First-principles data

According to hybrid DFT (HSE06), Ga2CuZr (space group P4/nmm, #129) has a bulk modulus of 107 GPa. According to DFT (PBEsol), Ni2FeMgC (space group P4/mmm, #123) (uniaxial [100] strain of -1.5%, laterally clamped) has a lowest optical phonon at the zone centre (negative if imaginary) of 107.0 cm⁻¹. At the hybrid DFT (HSE06) level, ZnEuSi (space group P63/mmc, #194) shows a density of states within about 0.2 eV of the Fermi level of 0.150 states/eV per atom, a spin polarisation near the Fermi level of 79.92 % and a largest spin moment on one atom of 6.971 μB. At the r2SCAN+rVV10 level, SiGe2P3 (space group P-1, #2) (remark: doubtful: it includes the strain energy of another functional's geometry) shows an energy of mixing from SiP and GeP in the R-3m structure of 1.198 meV/atom. According to DFT (PBEsol), SrAs2Sc2O7 (space group R32, #155) has a formation energy of -2.46 eV per atom. According to PET-OMat-S (machine-learned potential), Al3GaBAs5 (space group R3m, #160) (ε_biax = -2.25% in the (0001) plane) (remark: without LO-TO splitting) has a highest zone-center phonon frequency of 627 cm⁻¹. At the vdW-DF-cx level, NiLaCa2 (space group P4mm, #99) shows a formation energy of -0.01 eV per atom. According to DFT (r2SCAN), Zr2BTe (space group R-3m, #166) has a volume of 19.6 Å³ per atom. According to hybrid DFT (HSE06), In4NP3 (space group R3m) (+3% biaxial strain in the (0001) plane) has a theoretical band gap of 0.00 eV. According to r2SCAN-L, Ca2Pd2Cd (space group Immm) has a theoretical band gap of 0.00 eV. According to DFT (PBEsol), SnPb4Te5 (space group I4/mmm, #139) has an elastic constant C13 of 3.51 GPa, an elastic constant C33 of 128.4 GPa, an elastic constant C44 of 15.28 GPa, a Poisson's ratio (Hill average) of 0.242, a longitudinal speed of sound in a polycrystal of 3.213 km/s and a transverse speed of sound in a polycrystal of 1.873 km/s. At the HISS level, TiZr (space group I4/mmm) shows a density of states within about 0.2 eV of the Fermi level of 1.219 states/eV per atom.